DFT results

CuGaTi in #194; DFT (r2SCAN); quadrupole coupling size (Cu): 9.73 MHz; highest NQR line (Cu): 4.88 MHz; field gradient Vzz (Ga): 8.81 ×10²¹ V/m²; field gradient's asymmetry (Ga): 0.01; quadrupole coupling size (Ga): 36.4 MHz; highest NQR line (Ga): 18.2 MHz
Mg6ZnIn5 in P2/m; DFT (r2SCAN); unscreened plasma energy of free electrons: 8.51 eV; least unscreened plasma energy over polarisations: 7.76 eV; plasmonic quality −ε1/ε2 at 633 nm: 0.71; sunlight absorbed by an opaque piece: 16 %; daylight through a 10 nm film: 12 %; mean interband ε2 from 800 to 2500 nm: 21
Al$_{2}$InNi$_{9}$ in #123; DFT (r2SCAN); unscreened plasma energy of free electrons: 4.10 eV; least unscreened plasma energy over polarisations: 3.80 eV; lowest plasmon: 18.11 eV; plasmonic quality −ε1/ε2 at 633 nm: 0.54; sunlight absorbed by an opaque piece: 34 %; daylight through a 10 nm film: 22 %
O$_{8}$Sn$_{3}$Zn$_{2}$ in #12; DFT (r2SCAN) (remark: elastically unstable); elastic constant (C11): 165 GPa; elastic constant (C12): 62.1 GPa; elastic constant (C13): 95.3 GPa; elastic constant (C22): 318 GPa; elastic constant (C23): 106 GPa; elastic constant (C33): 279 GPa
Hf2Ni2Pd in P4/mbm; DFT (r2SCAN); reflectance (450 nm): 45 %; reflectance (550 nm): 54 %; reflectance (633 nm): 55 %; reflectance (650 nm): 55 %
CaPd$_{4}$Si$_{4}$ in #137; DFT (r2SCAN); absorption of a small sphere in water (400 to 700 nm): 17 μm²/μm³; absorption of a small sphere in water (700 to 1350 nm): 5.4 μm²/μm³
La$_{2}$Ni$_{3}$Ru in #166; DFT (r2SCAN); volume: 16.8 Å³/atom
CuGe$_{3}$Y$_{2}$ in #69; DFT (r2SCAN); interband ε2 (0.5 eV): 38; interband ε2 (0.75 eV): 17; interband ε2 (1 eV): 13; interband ε2 (1.25 eV): 19; interband ε2 (1.5 eV): 26; interband ε2 (2 eV): 28
Hf$_{3}$Pd$_{4}$Sb$_{4}$ in #121; DFT (r2SCAN); gap slope with pressure: 15.7 meV/GPa; theoretical gap slope with log volume: -1.81 eV; theoretical least direct gap slope with log volume: -1.00 eV; hydrostatic bulk modulus: 115 GPa
MnRhSn in #194; DFT (r2SCAN); field gradient Vzz (Sn): 14.9 ×10²¹ V/m²; field gradient's asymmetry (Sn): 0.00
BCrLiO$_{3}$ in #2; r2SCAN+U; distance to the next valence band of its spin: 0.01 eV
K$_{2}$LiO$_{12}$Pu$_{3}$ in #166; DFT (r2SCAN); nearest neighbours (Pu–O): 1.79 Å; nearest neighbours (Li–O): 2.05 Å; nearest neighbours (K–O): 3.21 Å